Q: What does PBE+U give for SrBi<sub>2</sub>Cr<sub>2</sub>O<sub>7</sub> in C2, No. 5?
A: The total magnetic moment per atom is 0.0 μ_B/atom.